isolated system of one neutral chromium atom and one neutral gallium atom, lowest electronic state found, relative to the separate atoms by scalar-relativistic MP2 (remark: not checked against measurements) → interaction energy (1.3 Å apart) 25.07 eV, interaction energy (1.4 Å apart) 16.06 eV, interaction energy (1.5 Å apart) 11.50 eV, interaction energy (1.6 Å apart) 7.562 eV, interaction energy (1.8 Å apart) 2.985 eV, interaction energy (2 Å apart) 0.702 eV
Ni segregated to the Σ7 (21-30)[0001] symmetric tilt GB in hexagonal close-packed Ru, substituting for Ru, 1.64 solute atoms per nm² by r2SCAN + Landauer transport (remark: this method missed its lab check on pure metals' clean boundaries; may not be converged) → specific resistance added to the clean boundary's -0.005 fΩ m², specific resistance 0.571 fΩ m², mean electron reflection probability 45.5 %, Landauer conductance per area 0.7984 ×10¹⁵ S/m²
lone Pb atom on a free-standing graphene membrane with a divacancy, 4 of its perimeter carbon atoms being replaced by N, where it lands, in a periodic sheet of 70 atoms by r2SCAN+rVV10 → work function (on the atom's side) 3.91 eV
isolated system of one neutral sodium atom and one neutral cadmium atom, lowest electronic state found, head-on collision, by centre-of-mass energy by scalar-relativistic MP2 (remark: not checked against measurements) → distance of closest approach (at 1000 eV) 0.506 Å, distance of closest approach (at 3000 eV) 0.3355 Å
monoclinic ZrO2 in P21/c, interstitial C, charge +3, spin 1/2, about C1 symmetry, nucleus: O with 1 C at 1.35 Å and 3 Zr at 2.21 to 2.35 Å, 1.35 Å from the atom with the most spin by PBEsol on HSE06 geometries (remark: this charge is never the stable one) → isotropic ¹⁷O hyperfine coupling a -29.0 MHz, axial ¹⁷O hyperfine coupling b (A∥ = a + 2b) -16.9 MHz, quadrupole coupling eQVzz/h of ¹⁷O -7.02 MHz, net spin on the atom (in its Voronoi cell) 0.099 electrons
solid Sr(C9H23N3)(C2H12B2N)2 (C9H23N3 has SMILES CN(C)CCN(C)CCN(C)C, C2H12B2N has SMILES [BH3-][N+]([BH3-])(C)C), molecular crystal, space group P21/c, 4 formula units per primitive cell, hypothetical packing copied from the Ba analogue by r2SCAN-D4//rev-vdW-DF2 (remark: the same calculation in rev-vdW-DF2 missed its lab check on differences between like compounds) → static sublimation energy (no vibrations) 130.7 kJ/mol, sublimation enthalpy at 298 K (estimated as the static energy minus 2RT) 125.7 kJ/mol, D4 dispersion part of the static sublimation energy 77.2 kJ/mol
the Σ3 (55-7)/(-1-13)[1-10] asymmetric tilt grain boundary in fcc Au by r2SCAN + Landauer transport (remark: this method missed its lab check; a lower structure may exist; may depend on the cell's size) → specific resistance 0.243 fΩ m², mean electron reflection probability (incident from the (55-7) grain) 16.1 %, mean electron reflection probability (incident from the (-1-13) grain) 18.6 %, Landauer conductance per area 0.7139 ×10¹⁵ S/m²
Si0.5Ge0.5(100)-(2×1) with one F per dimer atom, etch step F2(g) → F (on a further Ge) + F (on its neighbour Si and the site's own Ge), with the surface's Si-Ge (the named bond) parted (the first reaction of F2 near the Ge-Si back bond of (*Si)2(*SiF)GeF), at a site where one Si atom starts bonded to Si at 2.35, Ge at 2.39, Ge at 2.40, Ge at 2.40 Å, 1.22 nm² cell by r2SCAN+rVV10 (remark: one random arrangement of the alloy) → zero-point correction to the activation barrier (from the adsorbed state) -0.02 eV, zero-point correction to the transition-state energy (relative to the separated reactants) 0.00 eV, zero-point correction to the adsorption energy before reaction 0.02 eV, zero-point correction to the reaction energy (from the separated reactants to the product) 0.04 eV
gaseous GeCl2(py), name: dichloro(pyridine)germanium by binary-encounter-Bethe (BEB) theory on Hartree-Fock orbitals with an ωB97M-V threshold (remark: not checked against measurements) → peak total electron-impact ionization cross section 21.3 Å², electron energy at the peak of the ionization cross section 70 eV
Hf(NMe2)4 adsorbed on Ir(111), with a quarter layer of O in fcc hollows (2×2), coverage 0.98 per nm², intact by r2SCAN+rVV10 → net Bader charge on the adsorbate 0.59 e, work function change on adsorption -1.61 eV
gas-phase dissociative electron attachment e⁻ + BCl3(NMe3) → BCl3⁻ + NMe3 by ωB97M-V//ωB97X-D3(BJ) (remark: not checked against measurements) → thermochemical threshold energy at 0 K 0.93 eV
diamond (C), interstitial Mg, charge +2, no free-carrier scattering by r2SCAN + T-matrix and Boltzmann transport (remark: this method missed its lab check on dopants that give free carriers) → lattice thermal conductivity at 300 K (1e17 defects/cm³) 2320 W/(m K), lattice thermal conductivity at 300 K (1e18 defects/cm³) 2140 W/(m K), lattice thermal conductivity at 300 K (1e19 defects/cm³) 1370 W/(m K), lattice thermal conductivity at 300 K (1e20 defects/cm³) 565 W/(m K), lattice thermal conductivity at 300 K (1e21 defects/cm³) 217 W/(m K)